An O atom (bonded to 2 In and 2 Ga; to 2 In, 1 Ga and 1 Zn without the defect; 3.61 Å from the defect) at interstitial H (charge -1; as H on metal; nearest metals Zn at 1.7 Å, In at 1.8 Å, Zn at 2.9 Å, Ga at 3.2 Å and In at 3.4 Å) in amorphous InGaZnO4 generated with a cooling rate of 270 K/ps was studied in r²SCAN (remark: such values missed their lab check; a learned potential made the glass; usually not the lowest form at this charge; includes a lasting rearrangement of the glass), where its quadrupole coupling C_Q of ¹⁷O equals 1.48 MHz and its field-gradient asymmetry η equals 0.83.
Within PBEsol ΔSCF on r2SCAN geometries, an O atom (bonded to 4 Al at 1.89 to 2.03 Å; 3.9 Å into the amorphous Al2O3 from the electrode's outer plane) in a stack of TiN(001)/a-Al2O3/TiN(001) stack (remark: atoms' shifts narrowly missed their lab check; one small model of the interface; the stack has a lower, rebuilt form; the oxide's binding energies are probably too high) is found to have a core-level O 1s binding energy (from the Fermi level, calibrated to one measured line) of 532.69 eV.
The etch step (*O)3SiF + CF2(g) → (*O)2SiF-CF2-*O (CF2 inserting into the Si-O back bond) on amorphous SiO2 with a surface OH concentration of 4.1 × 10¹⁴ cm⁻² (at a site with one Si that starts bonded to F at 1.56, O at 1.61, O at 1.62 and O at 1.63 Å, whose 1.61 Å bond breaks, 1.45 nm² cell) was studied in transition-state theory on RPBE//r2SCAN+rVV10 (remark: r2SCAN+rVV10 missed its lab check on barriers; one patch of a glass that a learned potential made; one site of one small amorphous model; the surface is metastable, as it has a lower form), where its log10 of the rate of crossing the barrier in s⁻¹ (from the gas at 1 Torr, per free site, 25 °C) equals -12.8, its log10 of the rate of crossing the barrier in s⁻¹ (from the gas at 1 Torr, per free site, 250 °C) equals -7.1 and its log10 of the rate of crossing the barrier in s⁻¹ (from the gas at 1 Torr, per free site, 600 °C) equals -3.9.
Within HSE06 (partly with r2SCAN force constants) + T-matrix and Boltzmann transport, As on Al's site in wurtzite AlN (P63mc) (neutral, 1e20 defects/cm³) (remark: the same calculation in r2SCAN missed its lab check) is found to have a lattice thermal conductivity at 300 K (perpendicular to c) of 119 W/(m K) and a lattice thermal conductivity at 300 K (along c) of 116 W/(m K).